* HfN in Fm-3m, Ga migration by the vacancy mechanism, on Hf's site, paired with a vacancy of Hf: RPBE on r²SCAN geometries (remark: the same calculation in r2SCAN missed its lab check) diffusion activation energy at constant vacancy concentration 2.85 eV